First-principles data

PET-OMat-S (machine-learned potential) predicts that IrPTe (space group P213) has a longitudinal wave velocity of the polycrystalline aggregate of 5.290 km s⁻¹, a speed of sound (shear waves, polycrystal) of 3.093 km s⁻¹ and a Debye temperature (elastic) of 384.2 K.
PET-OMat-S+D3(BJ) (machine-learned potential) predicts that AuAlS₂ (space group P2/c, no. 13) (remark: without LO-TO splitting) has a highest-frequency Γ mode without LO–TO splitting of 443 cm^-1.
r²SCAN predicts that SrZrRhAl (space group F4̄3m, no. 216) has a calculated energy band gap of 0.7 eV.
r2SCAN+D3(BJ) predicts that Hf₄TiS₆Se₄ (space group P3m1, no. 156) (under uniaxial strain of +1% in the [11̄00] direction) (remark: without LO-TO splitting) has a highest-frequency Γ mode without LO–TO splitting of 329 cm^-1.
MACE-MPA-0 (machine-learned potential) predicts that Ca₂HgPb (space group Fm3̄m, no. 225) (remark: without LO-TO splitting) has a highest-frequency Γ mode without LO–TO splitting of 150 cm^-1.
MVS predicts that CsGeF₃ (space group R3c, no. 161) has a calculated minimum direct energy gap of 5.066 eV.
MS-PBEl gives TaMoVCrC₂ (space group P4mm, no. 99) (under uniaxial strain of -1% in the [110] direction) a calculated energy band gap of 0.0 eV.
HSE predicts that RbScC₂S₄O₂ (space group P1̄, no. 2) has a calculated energy band gap of 2.4 eV.
HSE gives Rb₂PdAsP (space group P2₁/m, no. 11) (remark: doubtful: the k-points may have missed a band edge, or a crossing of bands) a calculated energy band gap of 1.8 eV.
TASK predicts that AgScS₂ (space group I4̄2d, no. 122) has a calculated energy band gap of 2.6 eV.
As measured, unstrained Sc2O3 (Ia-3) has an electronic permittivity of 4 (from n squared) and a refractive index of 1.91. r²SCAN predicts that B-type scandium oxide (space group C2/m, no. 12) (under uniaxial strain of +1.5% in the [001] direction, other dimensions fixed) has a softest optical mode frequency at q = 0 (negative if unstable) of 116.1 cm^-1, a relative permittivity ε_r (electronic contribution, averaged over directions) of 4.628 and a polarization-averaged long-wavelength refractive index of 2.151.
HSE06+D3 gives Zn₂OCl₂ (space group P3̄m1, no. 164) (remark: without LO-TO splitting) a highest-frequency Γ mode without LO–TO splitting of 426 cm^-1.
HSE06+BSE predicts that chlorine monofluoride (space group P2₁/c, no. 14) (under 1.5 GPa pressure) has an E_b (lowest direct exciton) of 2.577 eV and an E_opt (first bright exciton) of 3.415 eV.
GGA-PBEsol gives ordered BaS₀.₅Te₀.₅ (space group R3̄m, no. 166) (at the lattice parameters of Pb₂STe) a calculated energy band gap of 0.8 eV.
rVV10 predicts that ZrMoS3Te (space group P3m1) has an E_f of -0.9 eV atom⁻¹.
r²SCAN gives Li₂LaScTe₄ (space group P2/m, no. 10) (remark: doubtful) a relative permittivity ε_r (electronic contribution, averaged over directions) of 8.019 and a polarization-averaged long-wavelength refractive index of 2.832.